Simulation summary

Calculations on SrGeOS in Pbcm with r²SCAN yield a mean energy of the longitudinal polar phonons of 46 meV.
With r²SCAN, we obtain for α-NaFeO2-type SrHfN<sub>2</sub> a mean energy of the longitudinal polar phonons of 65 meV.
Calculations on Be<sub>4</sub>TeO<sub>7</sub> in F-43m with r²SCAN yield a mean energy of the longitudinal polar phonons of 112 meV.
Calculations on ordered Mg<sub>0.5</sub>Zn<sub>0.5</sub>S in Pmc2<sub>1</sub> with r²SCAN yield a mean energy of the longitudinal polar phonons of 47 meV.